Simulation summary

| Formula | Symmetry | Method | Remark | Ratio of the lattice thermal conductivity in r2SCAN with dispersion forces at 300 K in the best direction to that in the worst | Lattice thermal conductivity in r2SCAN with dispersion forces at 300 K in the worst direction [W/(m K)] | Mean lattice thermal conductivity at 300 K by the Boltzmann equation in r2SCAN [W/(m K)] |
|---|---|---|---|---|---|---|
| Sc4Te5S | C2/m | Boltzmann equation in r2SCAN+rVV10 | without scattering by electrons; metallic, and in good metals electrons carry most of the heat; the lattice part leaves out scattering by electrons, so may be too high | 2.19 | 1.65 | 2.47 |